DFT results

1. Si substituting for Al at the Σ11 (113)[1-10] symmetric tilt grain boundary in L12 Al3Sc, with 0.9 solute atoms per square nanometre: PBEsol (remark: not checked against measurements) minimum E_seg with respect to an equivalent bulk Al3Sc site (negative if bound) -0.28 eV